Q: What does DFT-r2SCAN give for Ni2Pt7 (space group P-31m)?
A: The average atomic basin volume of nickel from Bader analysis is 10.1 Å³ and the average atomic basin volume of platinum from Bader analysis is 15.8 Å³.

Task: estimate the DFT-r2SCAN result for Ru2Rh2Pt (space group P-3m1).
Answer: imaginary dielectric function ε2 (interband only) at 0.5 eV 192, imaginary dielectric function ε2 (interband only) at 0.75 eV 133, imaginary dielectric function ε2 (interband only) at 1 eV 75, imaginary dielectric function ε2 (interband only) at 1.25 eV 55, imaginary dielectric function ε2 (interband only) at 1.5 eV 54 and imaginary dielectric function ε2 (interband only) at 2 eV 42

Q: What does r²SCAN+rVV10 give for C20H28Na2O26Zn (space group C2/m)?
A: The conduction-band effective mass along a is 2.2 m_0 and the electron effective mass me* along the b direction is 37 m_0.

Q: What does DFT-r2SCAN give for LiBH4 (space group Pnma)?
A: The atomic volume is 8.6 Å³ per atom.

Task: estimate the DFT-r2SCAN result for BaCaAg2Au2 (space group P-3m1) (remark: metallic, and in good metals electrons carry most of the heat).
Answer: κe (Wiedemann–Franz, 300 K) 45 W/(m K), B/G 2.79, longitudinal acoustic velocity 3.03 km/s, shear sound velocity 1.49 km/s, average sound velocity 1.68 km/s, Debye temperature TD 169 K and amorphous limit of the lattice thermal conductivity 0.38 W/(m K)

Q: What does r²SCAN+U give for VP2O7 (space group P21/c)?
A: The E_VBM − E_VBM(opposite spin) is 1.13 eV and the spin splitting between the conduction band edges is 0.80 eV.

Task: estimate the r²SCAN+rVV10 result for SnAsI5 (space group P-1).
Answer: average atomic basin volume of tin from Bader analysis 26.2 Å³, average atomic basin volume of arsenic from Bader analysis 20.7 Å³ and average atomic basin volume of iodine from Bader analysis 45.0 Å³

Q: What does DFT-r2SCAN give for SrAu2GaSn (space group P4/nmm)?
A: The imaginary dielectric function ε2 (interband only) at 0.5 eV is 37, the imaginary dielectric function ε2 (interband only) at 0.75 eV is 29, the imaginary dielectric function ε2 (interband only) at 1 eV is 47, the imaginary dielectric function ε2 (interband only) at 1.25 eV is 35, the imaginary dielectric function ε2 (interband only) at 1.5 eV is 23 and the imaginary dielectric function ε2 (interband only) at 2 eV is 16.